Simulation summary

Crystal & Symmetry & Functional & Result \\
\hline
Cu$_5$In & #123 & r2SCAN & shortest Cu–Cu bond length 2.49 Å; minimum Cu–In interatomic distance 2.76 Å \\
ThICl & P21/m & r2SCAN+rVV10 & V/N 31.8 Å³/atom \\
Ca$_4$Cu$_2$Ga$_3$ & #12 & r2SCAN & number of electrons in occupied 3d states per Cu atom 9.7; Cu 3d-band center vs. E$_F$ (occupied states) -3.39 eV; number of electrons in occupied 4s states per Ga atom 1.5; Ga 4s-band center vs. E$_F$ (occupied states) -6.14 eV; number of electrons in occupied 4p states per Ga atom 3.0; Ga 4p-band center vs. E$_F$ (occupied states) -2.26 eV \\
RbCrSnCl6 & P312 & r2SCAN+U+rVV10 & number of electrons in occupied 4p states per Rb atom 6.0; VBM-referenced center of mass of the occupied Rb 4p partial DOS -9.72 eV; number of electrons in occupied 3d states per Cr atom 4.4; VBM-referenced center of mass of the occupied Cr 3d partial DOS -2.96 eV; number of electrons in occupied 5s states per Sn atom 2.0; VBM-referenced center of mass of the occupied Sn 5s partial DOS -4.38 eV \\
CrMo$_2$Te$_4$Se$_2$ & #160 & r2SCAN+rVV10 & DOS(E$_F$) 0.25 per eV per atom \\
La$_6$GeAs$_2$S$_3$ & #12 & r2SCAN+rVV10 & EFG tensor eigenvalue V$_{zz}$ for Ge 0.79 ×10²¹ V/m²; germanium electric field gradient (EFG) asymmetry parameter 0.48; unsigned quadrupole coupling constant (QCC) of Ge 3.73 MHz; Ge NQR frequency ν$_{NQR}$ (highest line) 0.610 MHz; EFG tensor eigenvalue V$_{zz}$ for As 1.54 ×10²¹ V/m²; arsenic electric field gradient (EFG) asymmetry parameter 0.39 \\
Zn(O$_2$)F$_2$ & #13 & r2SCAN+rVV10 & in-plane m$_e$* 8.8 m_e; electron density-of-states effective mass 16 m_e; electron effective density of states (Nc) at 300 K 1.7e+21 cm⁻³; energy separation to the next conduction band of the same spin 0.00 eV; effective mass (holes) 35 m_e; effective hole mass in the layer plane 24 m_e \\
BaAgInSn$_2$ & #119 & r2SCAN & V/N 29.1 Å³/atom \\
Hf$_3$Ag$_5$ & #123 & r2SCAN & shortest Ag–Ag bond length 2.83 Å; minimum Hf–Ag interatomic distance 2.93 Å; shortest Hf–Hf bond length 3.08 Å \\
Sr3La2Pt4Zn2 & P-3m1 & r2SCAN+rVV10 & R at λ = 450 nm 38 %; R at λ = 550 nm 53 %; R at λ = 633 nm 55 %; R at λ = 650 nm 55 % \\
SrRh12B6 & R-3m & r2SCAN & imaginary dielectric function ε$_2$ (interband only) at 3 eV 14; imaginary dielectric function ε$_2$ (interband only) at 5 eV 8.0 \\
Ti2InN & P63/mmc & r2SCAN & free-carrier plasma energy without interband screening 3.40 eV; lowest plasmon frequency 14.49 eV; solar absorptivity of the opaque material 46 %; T$_{vis}$ of a 10 nm film 21 %; spectral extent of optical hyperbolicity 0.00 eV; avg. Im ε$_{inter}$ for λ from 800 to 2500 nm 29 \\
YBiO4 & P21/c & r2SCAN & electron mass 9° off the [101] direction 0.44 m_e; m$_e$* along b 0.45 m_e; electron mass 9° off the [10$\bar{1}$] direction 0.53 m_e \\
Na2Tl2PtO6 & C2/m & r2SCAN & E$_f$ -1.08 eV per atom \\
Y$_3$NiGa$_{10}$ & #47 & r2SCAN & E$_f$ -0.59 eV per atom \\
SrCaPdGa & #38 & r2SCAN & DOS(E$_F$) 0.57 per eV per atom \\